First-principles data

Zn(O2)F2 (P2/c) was studied in r²SCAN+rVV10, where its elastic constant (C46) equals -1.5 GPa.
Within r²SCAN+SOC, C₂₄H₄₆Cl₂P₂Pd (P1̄) is found to have a r2SCAN gap with the coupling of 2.94 eV.